Calculated properties

Task: estimate the DFT (PBE) result for cubic Cs2RbYCl6 in No. 225.
Answer: electron effective mass 0.44 electron masses

Q: What does revPBE give for trigonal LaLuO3 (lanthanum lutetium oxide) in No. 156 (remark: doubtful)?
A: The electron effective mass is 1.29 electron masses.

Task: estimate the DFT (PBE) result for tetragonal La2ScAlO6 in No. 87 ((001)-plane biaxial strain: +3%, cell clamped out of plane).
Answer: electron effective mass 0.77 electron masses

Task: estimate the GFN1-xTB (tight binding) result for GeSi4C5 in I-4 (on the lattice of SnSi4C5) (remark: doubtful).
Answer: electron effective mass 0.42 electron masses

Task: estimate the GLLB-SC result for trigonal ScCu2InO4 in No. 164 (uniaxially strained by +2% along [1-100], zero transverse strain).
Answer: electron effective mass 0.51 electron masses

Task: estimate the DFT (PBE) result for trigonal ScIn2GaN4 in No. 156 ((0001) plane strained biaxially by +1.2%).
Answer: electron effective mass 0.14 electron masses

Q: What does DFT (PBEsol) give for tetragonal SrZnF4 in No. 123?
A: The electron effective mass is 0.48 electron masses.

Task: estimate the DFT (PBEsol) result for cubic cesium germanium bromide.
Answer: electron effective mass 0.08 electron masses